DFT results

Task: estimate the DFT (PBEsol) result for a (110) slab of BeFeCoSi in F-43m (film thickness 5.6 Å) (remark: doubtful).
Answer: calculated band gap 0.00 eV

Q: What does DFT (r2SCAN) give for a (0001) film of Ni (about 12 Å thick)?
A: The calculated band gap is 0.00 eV.